Within r²SCAN, HfPo (Fm-3m) is found to have a volumetric mass density of 11.88 g/cc, a mean nearest-neighbor separation of 3.003 Å, a unit-cell edge length a of 6.007 Å and a minimum nearest-neighbour distance for Hf of 3.003 Å.
MnFe2Zn3 (Cmmm, #65) was studied in PBEsol, where its volumetric mass density equals 8.198 g/cc, its mean nearest-neighbor separation equals 2.564 Å, its unit-cell edge length a equals 3.644 Å, its lattice parameter b equals 10.91 Å, its length of lattice vector c equals 3.695 Å and its mean distance d_avg of the 12 nearest atoms from the Zn site equals 2.587 Å.
Within r²SCAN, Ba2C2Br (C2/c) is found to have a volumetric mass density of 4.481 g/cc, a mean nearest-neighbor separation of 2.300 Å, a unit-cell edge length a of 15.95 Å, a lattice parameter b of 4.634 Å, a length of lattice vector c of 7.760 Å and an interaxial angle β in the conventional cell of 101.8 deg.
Ca7As3O2 (I4/mmm, #139) was studied in r²SCAN, where its volumetric mass density equals 3.423 g/cc, its mean nearest-neighbor separation equals 2.549 Å, its unit-cell edge length a equals 4.602 Å, its length of lattice vector c equals 24.61 Å and its As-site bond distance averaged over the first neighbor shell equals 3.209 Å.